First-principles data

crystal & space group & case & method & remark & result & measured \\
\hline
Ba₂H₃I & P-3m1, trigonal & (11-20) surface, 4.4 Å film & DFT-LDA & - & electron affinity (EA) 1.2 eV & - \\
NbMoSe₂Te₂ & P-6m2, hexagonal & Ta on the Nb site, 1 in 4 & r2SCAN+rVV10 & doubtful: the cells may differ in a second way, such as a distortion that only some of them made, so their differences needn't come from the stated change & mean distance between the dopant and its 6 nearest neighbours 2.597 Å & - \\
Cd₇ZnSeTe₇ & Cm, monoclinic & P on the Te site (site 3 of 7), 1 in 21 & PET-OMat-S (machine-learned potential) & - & substitution energy E_sub 1.2 eV & - \\
Ge7Si7C2 & Cm & neutral Si interstitial, 32-atom cell, from the pure elements & r2SCAN meta-GGA & - & E_f 1.4 eV & - \\
CdZn3S2Te2 & P3m1 & Sb substituting for Te (site 1 of 2), 1 in 8 & r2SCAN+D4 & doubtful: the moment doesn't fit the electron count, so bands are partly filled on this k-mesh & total spin magnetic moment of the cell 0.556 Bohr magnetons; max. atomic spin moment ms 0.122 Bohr magnetons & - \\
Mg2GeO4 & Pbam & (010) surface, 4.5 Å film & DFT-LDA & - & electron affinity (EA) 3.0 eV & - \\
LiCaCoH₆ & F-43m, cubic & (110) surface, 4.7 Å film & DFT-LDA & doubtful: it includes the strain energy of another functional's geometry & specific surface energy 0.6 J m⁻² & - \\
TaMo3Se7Te & P1 & - & r2SCAN+D3(BJ) & - & average DOS within approximately ±0.4 eV of the Fermi level 0.331 states/eV per atom & - \\
Sc₄STe₅ & P-1, triclinic & As on the Te site (site 1 of 3), 1 in 15 & HSE06 hybrid DFT & - & average DOS within approximately ±0.4 eV of the Fermi level 0.195 states/eV per atom & - \\
Y₅RhPd₄ & P4/mmm, tetragonal & (101) surface, 13.5 Å film & HSE06 hybrid DFT & - & calculated VBM–CBM gap 0.0 eV & - \\
Ga₂SbBi & P-4m2, tetragonal & neutral Sb antisite on the Bi site, 32-atom cell, from the pure elements & r2SCAN+D3(BJ) & doubtful: it includes the strain energy of another functional's geometry & E_f -0.4 eV & - \\
Zr2Co3Al & P63/mmc & (10-10) surface, 13.1 Å film & HSE03 & - & WF 3.7 eV & - \\
V₁₂RuGe₃ & Pmmm, orthorhombic & neutral vanadium vacancy (site 3 of 5), 32-atom cell, from the pure elements & HSE06 hybrid DFT & doubtful: it includes the strain energy of another functional's geometry & E_f 2.7 eV & - \\
AgBi₂O₃F & P2₁/m, monoclinic & Pb on the Ag site, 1 in 4 & MACE-MPA-0 (machine-learned potential) & - & substitution energy E_sub -0.6 eV & - \\
chalcopyrite CuInS₂ & I-42d, tetragonal & Cl on the S site, 1 in 16 & HSE06 hybrid DFT & - & calculated width of the largest electronic gap close to EF 0.982 eV; calculated energy gap between occupied and unoccupied states 0.000 eV & undoped CuInS2 (chalcopyrite, I-42d): band gap = 1.5 eV (298 K) \\
TaW₃Mo₄ & Pmmm, orthorhombic & neutral W vacancy (site 1 of 2), 32-atom cell, from the pure elements & OFR2 & doubtful: it includes the strain energy of another functional's geometry & E_f 3.7 eV & - \\
RbTlAu₂I₄ & I222, orthorhombic & (001) surface, 13.0 Å film & DFT (PBEsol) & - & ionization energy 5.8 eV & - \\
CoVO4 & Cmcm & (110) surface, 13.5 Å film & r2SCAN meta-GGA & - & magnetic moment per atom 0.3 μ_B/atom & - \\
SrGe₂ & R-3m, rhombohedral & Sn on the Ge site (site 1 of 2), 1 in 16 & r2SCAN meta-GGA & - & unit-cell edge length a 4.146 Å; cell length c 31.99 Å; mean distance between the dopant and its 3 nearest neighbours 2.727 Å; atomic volume change ΔΩ/Ω0 1.727 % & - \\
Li₇TaO₆ & R3, rhombohedral & - & HSE06 hybrid DFT & - & unit-cell edge length a 5.512 Å; cell length c 14.57 Å & - \\
MgYAlGe₂ & P3m1, trigonal & (11-20) surface, 8.5 Å film & HISS & - & electron affinity (EA) 3.5 eV & - \\
Zr₆SiSb₂ & P31m, trigonal & neutral Si antisite on the Sb site, 27-atom cell, from the pure elements & r2SCAN-L & doubtful: it includes the strain energy of another functional's geometry & E_f 0.1 eV & - \\
Sr₃GeO & Imma, orthorhombic & As on the Ge site, 1 in 8 & r2SCAN+D3(BJ) & doubtful & total spin magnetic moment of the cell 0.500 Bohr magnetons; max. atomic spin moment ms 0.015 Bohr magnetons & - \\
Cs₂Cd₂SPo₂ & C2/m, monoclinic & - & BLYP & - & calculated lowest direct bandgap 1.122 eV & - \\
FrMnSb & P4/nmm, tetragonal & neutral native Fr interstitial, 24-atom cell & r2SCAN meta-GGA & - & displacement d_max of the most displaced host atom 0.651 Å & - \\
InGa4P5 & R3m & - & BLYP+D3(BJ) & - & calculated width of the largest electronic gap close to EF 1.187 eV; calculated energy gap between occupied and unoccupied states 1.187 eV & - \\
MgSc₂Au₄In & - & (11-20) slab, about 12 Å thick ({110} on the underlying cubic axes), with Sn for the outermost In & r2SCAN meta-GGA & - & WF 4.0 eV & - \\
Y₂RuCo & P4/mmm, tetragonal & - & r2SCAN meta-GGA & doubtful: the cells may be in different spin or electronic states, so their differences needn't come from the stated change & unit-cell edge length a 4.755 Å; cell length c 3.367 Å & - \\
TiWRu3Co3 & P-4m2 & Mg substituting for Ti, 1 in 4 & r2SCAN meta-GGA & - & unit-cell edge length a 3.710 Å; cell length c 7.388 Å; mean distance between the dopant and its 12 nearest neighbours 2.674 Å; atomic volume change ΔΩ/Ω0 0.226 % & - \\
Ti3AlO & Cmcm & - & DFT-LDA & doubtful: it includes the strain energy of another functional's geometry & formation energy -1.5 eV atom⁻¹ & - \\
RuAsTe & P2₁/c, monoclinic & (001) surface, 11.7 Å film & r2SCAN meta-GGA & - & specific surface energy 1.1 J m⁻² & - \\
ScCu2Al & Fm-3m & (110) surface, 6.5 Å film & r2SCAN meta-GGA & - & calculated VBM–CBM gap 0.0 eV & - \\